Calculated properties

Task: estimate the DFT (PBEsol) result for SrPbCuO3 [Imm2] (at 2.5 GPa).
Answer: unit-cell parameter a 3.473 Å, cell parameter along the b axis 3.910 Å, length of lattice vector c 12.57 Å, density 7.907 g/cm3 and mean nearest-neighbor separation 2.118 Å

Q: What does PBE+D3(BJ) give for TaWS2Se2 [P-6m2] (+0.8% uniaxial strain along [11-20])?
A: The unit-cell parameter a is 3.284 Å, the length of lattice vector c is 12.40 Å, the density is 8.365 g/cm3, the mean nearest-neighbor separation is 2.499 Å, the minimum first-shell distance around S is 2.433 Å and the distance from S to its farthest first-shell neighbor is 2.442 Å.

Task: estimate the DFT (PBE) result for TiTaC2 [R3m] (-1% biaxial strain in the (0001) plane).
Answer: unit-cell parameter a 3.352 Å, length of lattice vector c 16.70 Å, density 7.751 g/cm3, mean nearest-neighbor separation 2.057 Å, minimum first-shell distance around Ti 2.047 Å and distance from Ti to its farthest first-shell neighbor 2.090 Å

Q: What does DFT (PBEsol) give for MoSi4W [P2, no. 3] (-2.4% (001) biaxial strain)?
A: The unit-cell parameter a is 4.473 Å, the cell parameter along the b axis is 6.432 Å, the length of lattice vector c is 8.045 Å, the density is 8.441 g/cm3, the mean nearest-neighbor separation is 2.502 Å and the minimum first-shell distance around Si is 2.492 Å.

Q: What does DFT (PBE) give for Fe3Sn2V3 [P-6m2, no. 187] (under uniaxial strain of +1.5% in the [0001] direction)?
A: The unit-cell parameter a is 5.534 Å, the length of lattice vector c is 4.472 Å, the density is 7.811 g/cm3, the mean nearest-neighbor separation is 2.557 Å, the minimum first-shell distance around Fe is 2.475 Å and the distance from Fe to its farthest first-shell neighbor is 3.058 Å.

Task: estimate the DFT-LDA result for titanium orthosilicate [Cmmm, no. 65].
Answer: unit-cell parameter a 6.194 Å, cell parameter along the b axis 6.242 Å, length of lattice vector c 2.770 Å, density 4.340 g/cm3 and mean nearest-neighbor separation 1.813 Å

Q: What does PBE+U give for GaInNi2O5 [P63/mmc, no. 194]?
A: The unit-cell parameter a is 3.355 Å and the length of lattice vector c is 22.02 Å.

Q: What does DFT (PBEsol) give for NiAg3In8 [C2] (+1% uniaxial strain along [001])?
A: The unit-cell parameter a is 8.696 Å, the cell parameter along the b axis is 6.721 Å, the length of lattice vector c is 8.758 Å, the density is 8.644 g/cm3, the mean nearest-neighbor separation is 2.785 Å and the minimum first-shell distance around In is 2.741 Å.

Q: What does r2SCAN meta-GGA give for AlN5Sc4 [Immm, no. 71] (+4.5% (001) biaxial strain)?
A: The unit-cell parameter a is 3.254 Å, the cell parameter along the b axis is 4.660 Å, the length of lattice vector c is 15.32 Å, the density is 3.958 g/cm3, the mean nearest-neighbor separation is 2.214 Å and the minimum first-shell distance around Al is 2.161 Å.

Task: estimate the DFT (PBE) result for TiTaMo4 [Amm2].
Answer: unit-cell parameter a 4.489 Å, cell parameter along the b axis 3.188 Å, length of lattice vector c 13.55 Å, density 10.50 g/cm3, mean nearest-neighbor separation 2.722 Å and minimum first-shell distance around Ti 2.704 Å

Task: estimate the DFT (PBE) result for InP2Tl [R3m, no. 160] (+1% (11-20) biaxial strain).
Answer: unit-cell parameter a 4.294 Å, length of lattice vector c 21.11 Å, density 5.679 g/cm3, mean nearest-neighbor separation 2.610 Å, minimum first-shell distance around P 2.599 Å and distance from P to its farthest first-shell neighbor 2.665 Å

Task: estimate the r2SCAN+D3(BJ) result for WMoS3Se [Cm] (+0.75% biaxial strain in the (100) plane).
Answer: unit-cell parameter a 12.62 Å, cell parameter along the b axis 3.227 Å, length of lattice vector c 5.588 Å, density 6.708 g/cm3, mean nearest-neighbor separation 2.427 Å and minimum first-shell distance around W 2.402 Å